{"compound": "Si5C3", "space_group": "#121", "system": "Sb replacing Si (4-fold site), with 4% antimony", "method": "r²SCAN+SOC", "calculated maximum bandgap in the neighbourhood of the Fermi energy [eV]": 0.229, "calculated E_gap (HOMO-LUMO) [eV]": 0.000}
{"compound": "InGa2Al3Sb6", "space_group": "#8", "method": "HSE06", "calculated maximum bandgap in the neighbourhood of the Fermi energy [eV]": 1.039, "calculated E_gap (HOMO-LUMO) [eV]": 1.039}